When one NO molecule in compacted SiO$_2$ glass (at one cell's bottleneck, in a ring of 9 Si and 9 O atoms, centred 2.04 Å from the nearest atom of the undisturbed glass, closest contact N to O 2.23 Å) is calculated with transition-state theory on r2SCAN+rVV10 (remark: not checked against measurements; the glass is a bond-switching model; the search can miss sites where the gas takes an electron or reacts; uncertain by an order of magnitude or more; a real film may be far more permeable), the log10 of the permeability in mol/(m s Pa) (that cell's, dilute gas, 25 °C) is -41.7, the log10 of the permeability in mol/(m s Pa) (that cell's, dilute gas, 200 °C) is -32.1, the log10 of the permeability in mol/(m s Pa) (that cell's, dilute gas, 400 °C) is -27.2 and the log10 of the permeability in mol/(m s Pa) (that cell's, dilute gas, 900 °C) is -22.1.
When a 2-atom Fe cluster on monolayer WSe2 (lowest heaped or upright form) is calculated with r2SCAN+rVV10, the shortest Fe-Fe distance within the cluster is 2.17 Å, the shortest distance to a surface Se atom is 2.34 Å, the net Bader charge on the cluster is 0.40 e, the net Hirshfeld spin moment on the cluster is 6.1 μB and the adhesion energy against the free cluster frozen in this shape (positive if bound) is 1.57 eV.